Compound  Space group  Functional  ε′(633 nm)  Dielectric loss factor ε″ at 633 nm wavelength
TiPdCu2  Pmmn  r2SCAN meta-GGA  3.0  23
NbVW14  Cmmm  r2SCAN meta-GGA  -0.20  26